{"formula": "electron-induced heterolytic cleavage PCl2(SH) → PCl(SH)⁺ + Cl⁻ in the gas phase", "xc": "r2SCAN-D4//ωB97X-D3(BJ)", "remark": "not checked against measurements", "thermodynamic energy threshold E_thr at 0 K [eV]": 7.62}